Formula & System & Theory & Remark & Quadrupole coupling C_Q of ¹⁷O [MHz] \\
\hline
low-density non-crystalline InGaZnO$_{4}$ (mass density 4.75 g/cm³) & O atom (bonded to 3 In and 1 Ga at 1.87 to 2.38 Å), pristine, quenched model 4 & HSE06 on r²SCAN geometries & such values missed their lab check; a learned potential made the glass & -2.81 \\